| Crystal | Symmetry | experimental value | Theory | Remark | Result |
|---|---|---|---|---|---|
| monoclinic Li2NiMnP2O8 | P21/m | - | r2SCAN+U | - | cell volume per atom 10.3 Å³/atom |
| trigonal Mg3Ag2Ga4Al2 intermetallic | P-3m1 | - | r2SCAN | - | real permittivity ε′ at 633 nm -8.1; optical dielectric constant (imaginary part, 633 nm) 40 |
| monoclinic FeLiSiO4 | Pc | - | r2SCAN+U | - | linear pressure coefficient of Eg 20.9 meV/GPa; computed volume deformation potential of the band gap aV -1.22 eV; computed rate of change of the minimum vertical gap with the natural logarithm of volume -1.29 eV; volume scaling exponent of the magnetic moment 0.02; bulk modulus 58.2 GPa |
| BaMnSnF6 | P3 | - | r2SCAN+U | - | formation energy from the elements -3.17 eV/atom |
| rhombohedral TlYS2 (thallium yttrium sulfide) | R-3m | - | r2SCAN+rVV10 shifted to the HSE06 gap | - | refractive index perpendicular to the c axis at 589 nm 2.71; RI at 589 nm (along c) 2.82 |
| monoclinic CoTi2O10P2 | P21/c | - | r2SCAN+U | - | ⟨V_Bader⟩(Co) 9.3 Å^3; ⟨V_Bader⟩(Ti) 7.0 Å^3; ⟨V_Bader⟩(P) 2.7 Å^3; ⟨V_Bader⟩(O) 14.5 Å^3 |
| BaSe2 | I41/amd | - | r2SCAN+rVV10 | - | VB1–VB2 splitting 0.29 eV |
| YSe3 | C2 | - | r2SCAN+rVV10 shifted to the HSE06 gap | - | refractive index at 589 nm at 35° to the c axis 2.91; 589 nm refractive index along an indicatrix axis inclined at 36° to a 3.40; refractive index n along [010] at λ = 589 nm 3.45 |
| hexagonal PbS (lead sulfide) | P63/m | PbS (Fm-3m): hole mass = 0.1 m_e, hole mass = 0.1 m_e (approximate) | r2SCAN+rVV10 | - | hole effective mass in the ab plane 1.1 m_0; c-axis hole effective mass 0.45 m_0 |
| KZnUTe3 | P21/m | - | r2SCAN+rVV10 | - | K 3p PDOS per atom integrated over occupied states 6.0; occupied K 3p band centre relative to EF -15.33 eV; Zn 3d PDOS per atom integrated over occupied states 10; occupied Zn 3d band centre relative to EF -8.47 eV; U 6d PDOS per atom integrated over occupied states 2.2; U 5f PDOS per atom integrated over occupied states 3.2 |
| orthorhombic ScGe (scandium germanide) | Cmcm | - | r2SCAN | - | formation energy from the elements -0.85 eV/atom |
| KZnRuCl6 | P312 | - | r2SCAN+rVV10 | - | magnetization 0.051 T |
| monoclinic Na3YPu2S6 (sodium yttrium plutonium sulfide) | C2/m | - | r2SCAN | - | effective density of states in the valence band at room temperature 4.7e+19 cm⁻³; spacing between the uppermost valence band and the next one of like spin 0.01 eV; absolute energy difference between the majority- and minority-spin VBMs 1.74 eV |
| tetragonal Pd2BaGeSb | P4/nmm | - | r2SCAN | - | Ba 5p PDOS per atom integrated over occupied states 6.0; occupied Ba 5p band centre relative to EF -13.21 eV; Pd 4d PDOS per atom integrated over occupied states 9.3; occupied Pd 4d band centre relative to EF -3.17 eV; Ge 4s PDOS per atom integrated over occupied states 1.6; occupied Ge 4s band centre relative to EF -8.26 eV |
| tetragonal V5Al3 intermetallic | I4/mmm | - | r2SCAN | - | imaginary part of the dielectric constant due to interband transitions at 0.5 eV 67; imaginary part of the dielectric constant due to interband transitions at 0.75 eV 49; imaginary part of the dielectric constant due to interband transitions at 1 eV 36; imaginary part of the dielectric constant due to interband transitions at 1.25 eV 32; imaginary part of the dielectric constant due to interband transitions at 1.5 eV 28; imaginary part of the dielectric constant due to interband transitions at 2 eV 23 |
| orthorhombic Ta3VRu4 intermetallic | Pmmm | - | r2SCAN | With all its spins parallel, the crystal lies 11 meV per spin above this order in r2SCAN, which is far less than in the model. So its spins don't follow the model, and none of these values can be relied on | AFM ordering temperature (TN) 395 K; T_MFA 581 K; TCW 389 K; width of the magnon spectrum 180 meV; maximum magnon velocity v_max 26 km/s; min. magnon speed 9.2 km/s |